r²SCAN+rVV10 predicts that Ba5Nb4O15 (space group P-3m1) has a cohesive energy (E_c) of 6.65 eV atom⁻¹.

Experimentally, SbI3 (R-3) has a cohesive energy of 1.73 eV per atom (heats of formation). r2SCAN meta-GGA predicts that rhombohedral SbI3 (space group R-3) has a cohesive energy (E_c) of 1.96 eV atom⁻¹.

r2SCAN meta-GGA predicts that BiTaO4 (space group Pnna) has a cohesive energy (E_c) of 5.99 eV atom⁻¹.

r2SCAN meta-GGA predicts that MnPS3 (space group C2/m) has a cohesive energy (E_c) of 3.76 eV atom⁻¹.

r2SCAN meta-GGA predicts that KH3Se2O6 (space group Pbcn) has a cohesive energy (E_c) of 3.59 eV atom⁻¹.

When Sc (P63/mmc) is measured, the cohesive energy is 376 kJ/mol, or 3.9 eV per atom (sublimation enthalpy). r²SCAN+rVV10 predicts that hcp Sc has a cohesive energy (E_c) of 4.21 eV atom⁻¹.

r²SCAN+rVV10 gives Aurivillius-phase SrBi2Nb2O9 (space group Cmc21, orthorhombic) a cohesive energy (E_c) of 5.86 eV atom⁻¹.

r2SCAN meta-GGA gives LiInS2 (space group Pna21, orthorhombic) a cohesive energy (E_c) of 3.61 eV atom⁻¹.

r2SCAN meta-GGA gives K3Cr2P3S12 (space group P21/c) a cohesive energy (E_c) of 3.65 eV atom⁻¹.

RPA predicts that chrysoberyl (BeAl2O4) (on the r2SCAN structure) has a cohesive energy (E_c) of 6.11 eV atom⁻¹.

r2SCAN meta-GGA gives CaTi2O4-type MgCr2O4 a cohesive energy (E_c) of 5.40 eV atom⁻¹.

As measured, SrH2 (Pnma) has a cohesive energy of 2.69 eV per atom. r²SCAN+rVV10 predicts that cotunnite-type SrH2 has a cohesive energy (E_c) of 2.89 eV atom⁻¹.

r2SCAN meta-GGA predicts that calcite-type VBO3 has a cohesive energy (E_c) of 6.49 eV atom⁻¹.

diffusion Monte Carlo predicts that BaH2 (space group Pnma, orthorhombic) (on the r2SCAN structure) has a cohesive energy (E_c) of 2.84 eV atom⁻¹.

r2SCAN meta-GGA predicts that CsBi4Te6 (space group C2/m, monoclinic) has a cohesive energy (E_c) of 2.56 eV atom⁻¹.

In experiments on ZrC (Fm-3m), the cohesive energy is 360 kcal/mol. r2SCAN meta-GGA gives rock-salt ZrC (space group Fm-3m, cubic) a cohesive energy (E_c) of 7.65 eV atom⁻¹.

r2SCAN meta-GGA gives ferroelectric LiTaO3 (space group R3c) a cohesive energy (E_c) of 6.53 eV atom⁻¹.

As measured, Ir (Fm-3m) has a cohesive energy of 159.9 kcal/mol (heat of atomization). r2SCAN meta-GGA gives fcc Ir (space group Fm-3m, cubic) a cohesive energy (E_c) of 7.10 eV atom⁻¹.

r2SCAN meta-GGA predicts that HfRh3 (space group Pm-3m, cubic) has a cohesive energy (E_c) of 6.47 eV atom⁻¹.

diffusion Monte Carlo predicts that AuCl3 (space group P21/c, monoclinic) (on the r2SCAN+rVV10 structure) has a cohesive energy (E_c) of 2.02 eV atom⁻¹.

Measurements on Y (P63/mmc) find a cohesive energy of 424.7 kJ/mol (enthalpy of sublimation). r²SCAN+rVV10 gives hcp Y (space group P63/mmc) a cohesive energy (E_c) of 4.34 eV atom⁻¹.

r2SCAN meta-GGA gives PtSe2 (space group P-3m1, trigonal) a cohesive energy (E_c) of 4.03 eV atom⁻¹.

r2SCAN meta-GGA gives BaGd2CuO5 (space group Pnma) a cohesive energy (E_c) of 6.04 eV atom⁻¹.

r2SCAN meta-GGA gives KIn(TeO3)2 (space group Pnma, orthorhombic) a cohesive energy (E_c) of 3.98 eV atom⁻¹.

r²SCAN+rVV10 gives NaBO2 (space group R-3c, rhombohedral) a cohesive energy (E_c) of 5.75 eV atom⁻¹.

r2SCAN meta-GGA gives CrB-type YSi a cohesive energy (E_c) of 5.30 eV atom⁻¹.

r2SCAN meta-GGA predicts that half-Heusler TiCoSb has a cohesive energy (E_c) of 4.62 eV atom⁻¹.

Experimentally, CdS (P63mc) has a cohesive energy of 538 kJ/mol (heats of formation). r2SCAN meta-GGA gives cubic CdS (space group F-43m, cubic) a cohesive energy (E_c) of 2.81 eV atom⁻¹.

r²SCAN+rVV10 predicts that Ni3B (space group Pnma) has a cohesive energy (E_c) of 5.50 eV atom⁻¹.

r²SCAN+rVV10 gives BaSn2S5 (space group Pccn, orthorhombic) a cohesive energy (E_c) of 4.11 eV atom⁻¹.

r²SCAN+rVV10 gives CsGeI3 (space group R3m) a cohesive energy (E_c) of 2.77 eV atom⁻¹.

r2SCAN meta-GGA gives triphylite (LiFePO4) a cohesive energy (E_c) of 5.21 eV atom⁻¹.